According to MACE-MPA-0 (machine-learned potential), Hf4Zr2VSb2 (Amm2, no. 38) has a shear modulus (Hill average) of 47.27 GPa, a Young's modulus (Hill average) of 123.3 GPa, a highest zone-centre vibration of the computed cell of 194.5 cm⁻¹, an energy of mixing from Zr6VSb2 and Hf6VSb2 in the P-62m structure of 13.86 meV/atom, a Poisson's ratio (Hill average) of 0.304 and a longitudinal speed of sound in a polycrystal of 4.035 km/s.
At the PET-OMat-S+D3(BJ) (machine-learned potential) level, CdHg6SeTe2S4 (Cm, no. 8) shows a shear modulus (Hill average) of 11.87 GPa, a Young's modulus (Hill average) of 32.79 GPa, a highest zone-centre vibration of the computed cell of 272.8 cm⁻¹, an energy of mixing from CdHg6SeTe6 and CdHg6SeS6 in the Imm2 structure of 5.674 meV/atom, a Poisson's ratio (Hill average) of 0.381 and a longitudinal speed of sound in a polycrystal of 2.901 km/s.
At the PET-MAD-S 1.6 (machine-learned potential) level, AuCu2Zn (F222, no. 22) shows a shear modulus (Hill average) of 44.48 GPa, a Young's modulus (Hill average) of 119.4 GPa, an elastic constant C11 of 159.6 GPa, an elastic constant C12 of 108.7 GPa, an elastic constant C13 of 109.1 GPa and an elastic constant C33 of 164.9 GPa.
At the SevenNet-l3i5 (machine-learned potential) level, Y3InIr4O14 (R-3m, no. 166) shows a shear modulus (Hill average) of 77.10 GPa, a Young's modulus (Hill average) of 203.9 GPa, a highest zone-centre vibration of the computed cell of 621.1 cm⁻¹, an energy of mixing from Y2Ir2O7 and In2Ir2O7 in the Fd-3m structure of 2.703 meV/atom, a Poisson's ratio (Hill average) of 0.323 and a longitudinal speed of sound in a polycrystal of 5.874 km/s.
At the GGA-PBEsol level, RbIrPoO6 (P312, no. 149) shows a shear modulus (Hill average) of 18.76 GPa, a Young's modulus (Hill average) of 49.32 GPa, an elastic constant C11 of 119.6 GPa, an elastic constant C12 of 70.66 GPa, an elastic constant C13 of 17.87 GPa and an elastic constant C33 of 38.30 GPa.
According to PET-OMat-S (machine-learned potential), Ni5As (C2/m, no. 12) has a shear modulus (Hill average) of 53.29 GPa, a Young's modulus (Hill average) of 145.2 GPa, a Poisson's ratio (Hill average) of 0.363, a longitudinal speed of sound in a polycrystal of 5.248 km/s, a transverse speed of sound in a polycrystal of 2.435 km/s and an elastic Debye temperature of 363.4 K.
At the PET-OMat-S (machine-learned potential) level, BaPtZn (P63/mmc, no. 194) shows a shear modulus (Hill average) of 15.38 GPa, a Young's modulus (Hill average) of 41.83 GPa, an elastic constant C11 of 80.51 GPa, an elastic constant C12 of 58.04 GPa, an elastic constant C13 of 34.10 GPa and an elastic constant C33 of 55.96 GPa.
At the EAM (force field) level, Cu8TiPt2 (Cm) shows a shear modulus (Hill average) of 41.39 GPa, a Young's modulus (Hill average) of 112.4 GPa, a highest zone-centre vibration of the computed cell of 318.4 cm⁻¹, an energy of mixing from Cu8Ti3 and Cu8Pt3 in the C2/m structure of 13.39 meV/atom, a Poisson's ratio (Hill average) of 0.358 and a longitudinal speed of sound in a polycrystal of 4.008 km/s.
According to vdW-DF, Mg8SiGe3 (Pm-3m, no. 221) has a shear modulus (Hill average) of 44.29 GPa, a Young's modulus (Hill average) of 103.2 GPa, a highest zone-centre vibration of the computed cell of 346.8 cm⁻¹, an energy of mixing from Mg2Ge and Mg2Si in the Fm-3m structure of 0.248 meV/atom, a Poisson's ratio (Hill average) of 0.165 and a longitudinal speed of sound in a polycrystal of 6.412 km/s.
At the r2SCAN+D3(BJ) level, Hf3ZrSe5Te3 (Cm, no. 8) shows a shear modulus (Hill average) of 21.20 GPa, a Young's modulus (Hill average) of 51.14 GPa and a Poisson's ratio (Hill average) of 0.206.
At the MACE-MPA-0 (machine-learned potential) level, BaMg6Al2 (P4/mmm, no. 123) shows a shear modulus (Hill average) of 18.17 GPa, a Young's modulus (Hill average) of 47.12 GPa, an elastic constant C11 of 68.18 GPa, an elastic constant C12 of 14.29 GPa, an elastic constant C13 of 35.17 GPa and an elastic constant C33 of 42.91 GPa.
According to PET-OMAD-S (machine-learned potential), Pd2AgAuZn (Cmcm, no. 63) has a shear modulus (Hill average) of 48.94 GPa, a Young's modulus (Hill average) of 132.8 GPa, a highest zone-centre vibration of the computed cell of 224.6 cm⁻¹, an energy of mixing from Pd2Au2Zn and Pd2Ag2Zn in the I4/mmm structure of -13.64 meV/atom, a Poisson's ratio (Hill average) of 0.356 and a longitudinal speed of sound in a polycrystal of 4.131 km/s.